Computed values

ωB97M-V/SMD//B3LYP-D4 predicts that the aqueous cleavage of the Si-O bond of Si(CH3)2-O in the ring Si(CH3)2O(SiH2O)3 (a cluster model of a low-k organosilicate) by acid hydrolysis with H3O⁺ (3 additional explicit water molecules, 1 M etchant, associative mechanism) (remark: this method missed its lab check; a structure keeps a stray imaginary mode; probably too high, as the hydronium must stay beside the bond) has an electronic energy of the intermediate (IM, adduct) relative to the separated-reactant asymptote of 30.0 kJ mol⁻¹.